First-principles data

PbCdSnS3 (space group P3m1), (0001) biaxial strain, ε = +0.75% | r²SCAN | calculated smallest direct gap: 0.710 eV
Ga2SeS (space group R3m), -1% uniaxial strain along [1-100] | DD-RSH-CAM+SOC | calculated smallest direct gap: 2.507 eV
SnSi2Ge2 (space group Cm), at 0.5 GPa | GGA-PBEsol | calculated smallest direct gap: 0.432 eV
Rb2Cu2TeSe (space group Amm2) | HISS | calculated smallest direct gap: 2.844 eV